First-principles data

formula	system	theory	remark	W 4f7/2 core-electron binding energy (CEBE) from E_F on a scale anchored to one measured line [eV]	XPS chemical shift of W 4f7/2 from the substrate component [eV]	ΔBE_initial(W 4f7/2) vs. substrate peak [eV]	ΔBE_final(W 4f7/2) vs. substrate peak [eV]
bare (110)-oriented tungsten surface	surface W atom (bonded to 10 W, and to O of the adsorbate; 0.1 Å above the adsorbate-free surface's top heavy atom; one of 2 alike) beside the adsorbed product of the step MoO2Cl2 → MoO2Cl* + Cl*, adsorption density 0.88 nm⁻²	r2SCAN ΔSCF on r2SCAN+rVV10 geometries	its lab check passed, but had no case like this; the product may have lower forms	31.55	0.16	0.30	-0.14